Cu₁₂Ni₅O (space group P-4m2) / DFT (r2SCAN) / density 8.88 g/cm³ / energy above competing phases 109 meV/atom / cohesive energy 4.07 eV/atom / states at Fermi level 0.55 per eV per atom
χ-Co₃W / DFT (r2SCAN) / density 13.02 g/cm³ / energy above competing phases 93 meV/atom / cohesive energy 5.45 eV/atom / states at Fermi level 0.67 per eV per atom
Hf2CI2 (space group P21/m) / r²SCAN+rVV10 / density 8.48 g/cm³ / energy above competing phases 84 meV/atom / cohesive energy 5.75 eV/atom / states at Fermi level 0.38 per eV per atom
C₁₄Cs₂Ni₃Te₄ (space group P6/m) / DFT (r2SCAN) / density 4.34 g/cm³ / energy above competing phases 4 meV/atom / cohesive energy 5.91 eV/atom / states at Fermi level 0.10 per eV per atom
HfSbY (space group P4/nmm) / DFT (r2SCAN) / density 8.61 g/cm³ / energy above competing phases 81 meV/atom / cohesive energy 5.19 eV/atom / states at Fermi level 0.79 per eV per atom
BeGeN₂ (space group Pmc2₁) / DFT (r2SCAN) / density 4.96 g/cm³ / cohesive energy 5.08 eV/atom
CaAg16In15Se16S15At (space group P1) / HSEsol / density 5.44 g/cm³
O₂₄SiSr₂₃ (space group Cm) / DFT (r2SCAN) / density 4.87 g/cm³ / energy above competing phases 82 meV/atom
AlPd₂Te (space group P4/nmm) / DFT (r2SCAN) / density 7.69 g/cm³ / energy above competing phases 36 meV/atom / cohesive energy 4.15 eV/atom / states at Fermi level 0.53 per eV per atom
BaK₂O₂ (space group P-3m1) / r²SCAN+rVV10 / density 3.96 g/cm³ / energy above competing phases 40 meV/atom / cohesive energy 3.77 eV/atom
Ag₁₆HfO₄₈Ta₁₄U (space group R3) / r²SCANh / density 9.25 g/cm³ / energy above competing phases 3 meV/atom
Al₄Nb₁₀Zn (space group P2/m) / DFT (r2SCAN) / density 7.19 g/cm³ / energy above competing phases 21 meV/atom / cohesive energy 5.64 eV/atom / states at Fermi level 0.68 per eV per atom
HgTe₂Zn (space group I-42d) / r²SCAN+rVV10 / density 6.94 g/cm³ / energy above competing phases 3 meV/atom / cohesive energy 2.20 eV/atom
As₄GaLi₃Zn₃ (space group P-43m) / DFT (r2SCAN) / density 4.86 g/cm³ / cohesive energy 2.70 eV/atom
Na2Hg2CdS4 (space group Pbcn) / r²SCAN+rVV10 / density 5.58 g/cm³ / energy above competing phases 13 meV/atom / cohesive energy 2.66 eV/atom
CeGdN₂ (space group R-3m) / DFT (r2SCAN) / density 8.51 g/cm³ / energy above competing phases 4 meV/atom / cohesive energy 6.13 eV/atom / states at Fermi level 0.49 per eV per atom
CsSc3Zr4N8 (space group P3m1) / r²SCAN+rVV10 / density 5.95 g/cm³ / cohesive energy 6.65 eV/atom / states at Fermi level 0.081 per eV per atom
N₆NaNb₆S₆Zr₃ (space group P-31m) / DFT-PBEsol / density 5.57 g/cm³ / energy above competing phases 5 meV/atom / states at Fermi level 0.23 per eV per atom
GeSi3 (space group R-3m) / DFT (r2SCAN) / density 3.14 g/cm³ / energy above competing phases 7 meV/atom / cohesive energy 4.46 eV/atom
AuBiO₂ (space group C2/c) / DFT (r2SCAN) / density 9.00 g/cm³ / cohesive energy 3.58 eV/atom / states at Fermi level 0.03 per eV per atom
BCTa₂ (space group Cmcm) / DFT-PBEsol / density 14.29 g/cm³ / energy above competing phases 34 meV/atom / states at Fermi level 0.33 per eV per atom
rock-salt ScSe (space group Fm-3m) / DFT (r2SCAN) / density 5.06 g/cm³ / energy above competing phases 33 meV/atom / cohesive energy 5.08 eV/atom / states at Fermi level 0.60 per eV per atom
Ta5ReSi2 (space group P-4m2) / DFT (r2SCAN) / density 14.90 g/cm³ / energy above competing phases 209 meV/atom / cohesive energy 7.47 eV/atom / states at Fermi level 0.26 per eV per atom
GePtZn (space group F-43m) / r²SCAN+rVV10 / density 10.80 g/cm³ / energy above competing phases 46 meV/atom / cohesive energy 4.33 eV/atom / states at Fermi level 0.38 per eV per atom